First-principles data

According to r2SCAN+U, BaFe$_4$InO$_7$(001) surface (P2$_1$) (top layer O, then Fe, O and Fe) has a m$_{loc}$ of the uppermost Fe sites of 3.14 μ_B.